First-principles data

one adsorbed magnesium atom at a step with a triangular microfacet (B type) on the (111) surface of gold; RPBE (remark: the same calculation in r2SCAN+rVV10 missed its lab check on barriers); activation energy for adatom hopping on the upper terrace: 0.099 eV; activation energy for adatom hopping along the foot of the step: 0.165 eV; descent saddle-point energy for the hop mechanism, relative to the upper-edge adsorption site: 0.258 eV; ΔEES for the hopping mechanism, ETS(descent) − ETS(terrace): 0.196 eV; step-descent barrier by exchange, from the upper step edge: 0.017 eV; saddle-point energy for step descent by exchange relative to the terrace-diffusion saddle point: -0.046 eV